DFT results

[r2SCAN meta-GGA] orthorhombic B3 Ba5 Cl1 O9 (space group C222₁, #20), (010)-oriented surface (remark: may be polar): surface energy per unit area = 0.83 J m⁻²
[DFT (PBEsol)] tetragonal Sn1 Ta8 (space group I4/mmm, #139), (100)-oriented surface: surface energy per unit area = 2.49 J m⁻²
[r²SCAN+rVV10] tetragonal Cd4 Hg1 Te5 (space group I4̄m2, #119), (100)-oriented surface: surface energy per unit area = 0.35 J m⁻²
[r²SCAN+rVV10] 1T-TiS₂, (0001)-oriented surface: surface energy per unit area = 0.18 J m⁻²
[r2SCAN meta-GGA] tetragonal Ba3 Dy2 O6 (space group I4/mmm, #139), (101)-oriented surface: surface energy per unit area = 0.67 J m⁻²
[r2SCAN meta-GGA] Ni4FeS4 (space group I-42m), (103) surface: surface energy per unit area = 0.66 J m⁻²
[r2SCAN meta-GGA] orthorhombic Bi3 Ca3 Pt2 (space group Cmcm, #63), (001)-oriented surface: surface energy per unit area = 0.53 J m⁻²
[r2SCAN meta-GGA] Zr6ON (space group R32), (10-11) surface: surface energy per unit area = 1.98 J m⁻²